Formula & Theory & Remark & Hole injection barrier [eV] \\
\hline
largely disordered PbSc electrode on a-Al$_2$O$_3$, interfacial oxygen 4.5 nm⁻² & r²SCAN with HSE06 band edges & a learned potential made the glass; doubtful & 4.512 \\